First-principles data

With r²SCAN+rVV10, we obtain for one N2 molecule on free-standing pristine graphene (remark: r2SCAN+rVV10 missed its lab check on the few such cases measured) an adsorption energy (in its physisorption well, negative if bound) of -0.121 eV. Calculations on the reaction Sb2(g) → Sb2* (adsorption of a growth species) on clean c(4×4)β-reconstructed AlAs(001) surface (1.28 nm² cell) with r²SCAN+rVV10 (remark: not checked against measurements; a bond of the slab itself opens; includes a rearrangement of the surface) yield an adsorption energy (negative if bound) of -2.01 eV. With RPBE on rescaled rev-vdW-DF2 geometries, we obtain for Cl adsorbed on Si-terminated PtSi(011) (axes b < a < c, 1.3 Cl atoms/nm², most stable site) (remark: the same calculation in rev-vdW-DF2 missed its lab check on pure metals) an adsorption energy (Cl taken from gaseous HCl minus ½ H2, negative if exothermic) of -1.26 eV. With HSE06-D3(BJ)//r²SCAN+rVV10, we obtain for the reaction InCH3(g) → InCH3* (adsorption of a growth species) on InP (111)A (clean, 2x2 reconstruction) (1.80 nm² cell) (remark: not checked against measurements) an adsorption energy (negative if bound) of -1.98 eV.